| Crystal | Case | Method | Remark | Free energy of the pre-reaction complex with respect to the isolated reactants at 25 °C [kJ/mol] | Activation free energy from the separated reactants to the first transition state (Si–F bond formation) at 25 °C [kJ/mol] | G(first intermediate, adduct) − G(separated reactants) at 25 °C [kJ/mol] | G(TS2) − G(separated reactants) for H transfer at 25 °C [kJ/mol] | Gibbs free energy of the second intermediate (adduct) relative to the separated reactants at 25 °C [kJ/mol] | Free energy of the third transition state (Si-N bond breaking with hydrogen transfer) with respect to the isolated reactants at 25 °C [kJ/mol] |
|---|---|---|---|---|---|---|---|---|---|
| cleavage of the Si-N bond in Si(NH$_2$)$_2$(OH)-NHSiH$_3$ (a Si3N4 model cluster) by aqueous F⁻ | with 3 extra explicit water molecules and 1 M etchant, via an associative route | PBE0-D3(BJ)/SMD//B3LYP-D4 | this method missed its lab check | 20.0 | 54.7 | 36.2 | 66.9 | 64.5 | 68.5 |